Simulation summary

LDA predicts that a (0001) slab of Mn3Sn intermetallic (space group #194) (8.5 Å film) has a DOS near EF (about ±0.2 eV) of 1.118 states/eV per atom, a spin polarization ratio near the Fermi energy of -7.73 % and a highest spin moment of any atom of 3.200 Bohr magnetons.